Computed values

crystal & space group & method & result \\
\hline
MnHfCl$_6$ & R-3 & r2SCAN+U+rVV10 & largest spin magnetic moment in an atom-centered sphere 4.49 Bohr magnetons \\
NbCoAu & I4mm & r2SCAN & largest spin magnetic moment in an atom-centered sphere 1.37 Bohr magnetons \\
FrAcMnSe$_3$ & Cmcm & r2SCAN+rVV10 & largest spin magnetic moment in an atom-centered sphere 4.21 Bohr magnetons \\
CaAg$_3$Fe$_4$O$_{12}$ & Im-3 & r2SCAN+U & largest spin magnetic moment in an atom-centered sphere 3.84 Bohr magnetons; avg. spin splitting (VBM − 1 eV to VBM) 0.024 eV; mean spin-splitting energy over the first 1 eV of the unoccupied bands 0.055 eV; maximum current spin polarization 5 %; min E(other magnetic orders) − min E(altermagnetic orders) -3.8 meV per magnetic atom \\
HfZr$_2$Mn$_9$ & P3m1 & r2SCAN & largest spin magnetic moment in an atom-centered sphere 4.04 Bohr magnetons \\
V$_5$WMn$_4$ & P4/mmm & r2SCAN & largest spin magnetic moment in an atom-centered sphere 2.70 Bohr magnetons \\
FeP$_3$O$_9$ & P2$_1$2$_1$2$_1$ & r2SCAN+U & largest spin magnetic moment in an atom-centered sphere 4.10 Bohr magnetons; avg. spin splitting (VBM − 1 eV to VBM) 0.010 eV; mean spin-splitting energy over the first 1 eV of the unoccupied bands 0.00 eV; min E(other magnetic orders) − min E(altermagnetic orders) 0.2 meV per magnetic atom \\
K$_4$TcO$_4$ & C2/m & r2SCAN & largest spin magnetic moment in an atom-centered sphere 0.48 Bohr magnetons \\
La$_2$ScSn & P4/mmm & r2SCAN & largest spin magnetic moment in an atom-centered sphere 0.50 Bohr magnetons \\
BaVF$_4$ & Cmcm & r2SCAN+U & largest spin magnetic moment in an atom-centered sphere 2.22 Bohr magnetons \\
SrRh$_2$SnSb & P4/nmm & r2SCAN & largest spin magnetic moment in an atom-centered sphere 0.21 Bohr magnetons \\
La$_3$AlVS$_7$ & P6$_3$ & r2SCAN & largest spin magnetic moment in an atom-centered sphere 2.22 Bohr magnetons; avg. spin splitting (VBM − 1 eV to VBM) 0.004 eV; mean spin-splitting energy over the first 1 eV of the unoccupied bands 0.005 eV; min E(other magnetic orders) − min E(altermagnetic orders) 0.0 meV per magnetic atom \\